Calculations on YAG (Y3Al5O12) in Ia-3d with r2SCAN yield an elastic modulus C44 of 115 GPa and an elastic modulus C66 of 115 GPa. As measured, it has a C44 of 115 GPa (garnet, single crystal, 298 K).